First-principles data

We ran HSE06 on Be substituting for Si (BeSi) in low quartz (SiO2) (charge -1, spin 1/2, about C1 symmetry, nucleus: O with 2 Si at 1.62 Å, 2.66 Å from the atom with the most spin) and found that its isotropic ¹⁷O hyperfine coupling a is -7.72 MHz, its axial ¹⁷O hyperfine coupling b (A∥ = a + 2b) is -2.01 MHz, its quadrupole coupling eQVzz/h of ¹⁷O is -5.57 MHz, its field-gradient asymmetry η is 0.21, its net spin on the atom (in its Voronoi cell) is 0.011 electrons and its net s spin on the atom (in its PAW sphere) is 0.001 electrons.
When Al substituting for Sc at the Σ5 (210)[001] symmetric tilt grain boundary in L1_2-Al3Sc (one antisite atom per 1.12 nm²) is calculated with RPBE (remark: not checked against measurements), the Rice-Wang change in the work of separation per antisite atom (negative if embrittling) (antisite atom left where the cleavage finds it) is -0.11 eV.
When an In atom (bonded to 5 O at 2.04 to 2.41 Å) in a-InGaZnO4 obtained at a quenching rate of 270 K ps⁻¹ (quenched, defect-free, sample ID 6) is calculated with r²SCAN (remark: such values missed their lab check, which had only other elements; a learned potential made the glass), the quadrupole coupling C_Q of ¹¹⁵In is 238 MHz and the field-gradient asymmetry η is 0.76.
We ran HSE06//r²SCAN+rVV10 on the surface formed by adsorbing HF on bare AlN(10-10) at an areal density of 6.5 nm⁻² (0.93 nm^2 surface supercell) and found that its shift of the vacuum level from the unmodified surface (against the potential deep in the slab) is 2.42 eV.
When Al substituting for Si at the Σ5 (310)[001] symmetric tilt grain boundary in fluorite CoSi2 (solute coverage 1.12 atoms/nm²) is calculated with RPBE (remark: not checked against measurements; a lower structure may exist), the segregation energy from the same sort of site in bulk CoSi2 (negative if bound) (most stable site) is -0.51 eV.
We ran RPBE on rescaled r²SCAN geometries on a freestanding 0.69-nm-thick (112)-oriented thin film of TiAl3 (space group I4/mmm) (D022 structure, 3 atomic layers, 300 K, current along [11-1]) (remark: not checked against measurements; functionals differ widely on its moments) and found that its ballistic conductance per width (Fermi level shifted by -0.2 eV) is 3.99 G₀/nm, its ballistic conductance per width (Fermi level shifted by -0.1 eV) is 4.02 G₀/nm, its ballistic conductance per width (Fermi level shifted by +0.1 eV) is 4.25 G₀/nm and its ballistic conductance per width (Fermi level shifted by +0.2 eV) is 3.58 G₀/nm.
We ran PBEsol (partly with r²SCAN force constants) + T-matrix and Boltzmann transport on Cl on C's site in 4H-SiC (space group P63mc) (4H polytype, hexagonal (h) C site, charge +3, no free-carrier scattering, 1e20 defects/cm³) (remark: the same calculation in r2SCAN missed its lab check on dopants that give free carriers; the defect's scattering is probably a little low; from a small supercell, whose images affect the defect strongly) and found that its lattice thermal conductivity at 300 K (perpendicular to c) is 221 W/(m K) and its lattice thermal conductivity at 300 K (along c) is 198 W/(m K).
When an unsupported (011) nanosheet comprising 8 cationic layers of m-Hf0.5Zr0.5O2 (P21/c) (alternating Hf/Zr layers, coverage of 4 H2O per 38 Å² surface cell on each side) is calculated with r²SCAN on r²SCAN+rVV10 geometries (remark: the same calculation in r2SCAN+rVV10 missed its lab check), the surface energy (mean of both faces, relative to the crystal and free H2O at 0 K) is -0.53 J/m2 and the energy change from the bare film (per H2O taken up, negative if favorable) is -1.289 eV.
We ran r²SCAN+rVV10 on the removal of one surface atom as HfF4(g) on initially adsorbate-free monoclinic HfO2(001) (restructured, HF uptake of 8.5 molecules nm⁻²) (1.05 nm^2 surface supercell) (remark: not checked against measurements; a rebuilt layer, which a real surface needn't reach; an upper bound) and found that its removal energy (at the easiest site found, with any ligands taken from the surface) is 5.36 eV.
We ran HSE06 on F_O in amorphous In-Ga oxide (In:Ga = 2:1) (at an O site originally bonded to Ga at 1.85 Å, In at 2.17 Å, In at 2.18 Å, Ga at 2.23 Å, Fermi level at the conduction band minimum, against ½F2 and ½O2) (remark: a learned potential made the glass; not checked against measurements; one site in one model) and found that its formation energy (charge +1) is -0.75 eV and its formation energy (charge -1) is 1.01 eV.
We ran r²SCAN+rVV10 on a single Ru adatom on a pseudomorphic Ag bilayer on Ru(0001) (remark: the added element's arrangement is assumed) and found that its distance to the nearest Ag atom (at the easiest hop's saddle) is 2.63 Å, its height above the clean surface's outermost atom (at the easiest hop's saddle) is 2.08 Å, its Bader charge (at the easiest hop's saddle) is 0.18 e and its magnitude of its Hirshfeld spin moment (at the easiest hop's saddle) is 2.73 μB.
We ran HSE06-D3(BJ)//r²SCAN+rVV10 on the etch step (*Si)2(*SiF)SiF + NH3(g) → (*Si)2(*SiF)Si(NH2) + HF(g) (NH3 replacing F) on (2×1) Si(100) with one fluorine atom chemisorbed on each atom of the surface dimers (supercell cross-section 1.18 nm²) (remark: not checked against measurements) and found that its adsorption energy before reaction (negative if bound) is -0.53 eV, its reaction energy (from the separated reactants to the separated products) is 0.45 eV, its reaction energy (from the separated reactants to the adsorbed products, before desorption) is -0.02 eV and its desorption energy of the gaseous product is 0.47 eV.
We ran ωB97X-D3(BJ) on the vapor-phase ligand metathesis of MoOF4 with SiH(CH3)3 giving MoH(O)F3 and SiF(CH3)3 and found that its Si-F distance (new bond in the second product) is 1.62 Å, its Si-F Mayer bond order (new bond in the second product) is 1.07 and its Hirshfeld charge on the Si in the second product is 0.45 e.
When an ordered monolayer of the phosphonic acid C10H6F17O3P (R-PO(OH)2 → RPO3H* + ½ H2, R = 1H,1H,2H,2H-perfluorodecyl) on bare Mo(110) is calculated with BEEF-vdW on rev-vdW-DF2 geometries (remark: this kind of calculation missed its lab check), the packing density with the lowest energy per molecule (out of 2.38, 2.86 and 3.58) is 3.58 molecules/nm².
When an O atom (neighbours Ga at 1.82 Å (which has 4 O), In at 2.08 Å (5 O), In at 2.23 Å (6 O); 3.39 Å from the defect) at an O vacancy (charge 0; the missing O was bonded to 3 In and 1 Zn; nearest metals Zn at 1.7 Å, In at 1.8 Å, In at 2.2 Å, In at 2.6 Å and Zn at 3.5 Å) in amorphous multicomponent oxide with In, Ga and Zn cations in a mole ratio of 2:1:1 (1 eV line broadening, absolute energy scale set by the measured peak of ZnO) is calculated with LAK with a full core hole on r²SCAN geometries (remark: such values missed their lab check; a learned potential made the glass), the onset of the O K-edge absorption (where the cross-section reaches 0.25 Mb) is 531.51 eV, the centroid of the O K-edge absorption (over 528 to 548 eV) is 538.39 eV, the peak energy of the O K-edge absorption (1st of 2 peaks) is 534.2 eV and the peak energy of the O K-edge absorption (2nd of 2 peaks) is 537.2 eV.
When Ni(CH2CHCH2) on the Ni/Si-terminated (111) surface of NiSi is calculated with RPBE//rev-vdW-DF2 (remark: the same calculation in rev-vdW-DF2 missed its lab check), the formation energy (against Ni(s), CH4(g) and H2(g)) is 2.17 eV.
We ran PBEsol on diffusion of the W self-interstitial in bulk C11b WSi2 (remark: not checked against measurements; a path might leave an antisite behind) and found that its migration barrier is 1.58 eV.
When Cu substituting for Al (CuAl) in B2 AlRu (space group Pm-3m) is calculated with r²SCAN (remark: not checked against measurements), the relaxation volume is -1.4 Å³, the slope of the formation energy with tensile biaxial strain in the (001) plane is 21 meV/% and the slope of the formation energy with tensile strain under uniaxial stress along [100] is 7 meV/%.
When Al in place of Zr paired with a vacancy of O at the 180° domain wall on (010) in polar orthorhombic (Pca21) ZrO2 (with the tetragonal pattern kept and the polar layers in register, charge +1, defect at (0, 0, 0) and (-0.25, -0.25, 0.25) of the non-polar parent's cell, 3-fold O site, one defect per 54 Å² of wall, wall moving with oxygen staying in its cation tetrahedron) is calculated with HSE06 on r²SCAN+rVV10 geometries (remark: not checked against measurements; the wall slides freely from some places; no true barrier, as the top lies below an end in this method; uncorrected for its images' field, which can attract the wall), the barrier for the wall to step through the defect (easier direction) is -0.010 eV and the barrier for the wall to step through the defect (harder direction) is 0.391 eV.
When an O atom (of a hydroxyl; neighbours Zn at 1.99 Å (which has 4 O), Zn at 2.04 Å (4 O), Zn at 2.06 Å (4 O); H at 0.969 Å; 0.97 Å from the defect) at interstitial H (charge -1; as a hydroxyl; nearest metals Zn at 2.5 Å, Zn at 2.5 Å, In at 2.5 Å, Zn at 2.6 Å and Zn at 2.8 Å) in amorphous In-Zn mixed oxide with a molar In-to-Zn ratio of 1:2 is calculated with LAK on r²SCAN geometries (remark: such values missed their lab check; a learned potential made the glass; metals trap two of the electrons, and in HSE06 such forms are almost never as stable as charge +1), the quadrupole coupling C_Q of ¹⁷O is -6.74 MHz and the field-gradient asymmetry η is 0.55.
When a H2_i molecule in a-In-Ga-Zn-O at an In:Ga:Zn atomic ratio of 3:1:1 (average over void-adjacent sites, E_F = E_C, referenced to gas-phase H2) is calculated with HSE06 (remark: a learned potential made the glass; not checked against measurements), the formation energy (charge 0, where H2 stays whole) is 0.21 eV.
When a Cl atom (bonded to Si; Cl-Si 2.03 Å; one of 4 alike) of intact adsorbed Si2Cl6 on OH-terminated amorphous Al2O3 (7.2 OH nm⁻²) (adsorption density 0.90 nm⁻²) is calculated with r²SCAN+rVV10 (remark: one small patch, and a learned potential made the glass; the surface is metastable, as it has a lower form; a bond of the surface opens), the height above the adsorbate-free surface's top heavy atom is 3.4 Å.
We ran ωB97M-V/SMD//B3LYP-D4 on the cleavage of the Si–Cl bond in Si(SiH3)3–Cl (a cluster model of halogen-etched silicon) by H3PO4 in aqueous solution (3 additional explicit H₂O, etchant at 1 mol L⁻¹, associative reaction path) (remark: this method missed its lab check; rough, as its top isn't a saddle) and found that its gas-phase electronic part of the Gibbs energy barrier at 25 °C is 164.7 kJ/mol, its continuum solvation part of the Gibbs energy barrier at 25 °C is -154.2 kJ/mol, its zero-point part of the Gibbs energy barrier at 25 °C is 3.7 kJ/mol, its thermal enthalpy part of the Gibbs energy barrier at 25 °C is -1.6 kJ/mol and its entropic (-TΔS) part of the Gibbs energy barrier at 25 °C is 57.2 kJ/mol.
We ran rev-vdW-DF2 on CH3C(CH3)CH3 adsorbed at the Ru/Si-terminated (110) face of CsCl-type RuSi and found that its shortest bond from adsorbate C to surface Si is 1.98 Å and its C-C bond length within the adsorbate is 1.53 Å.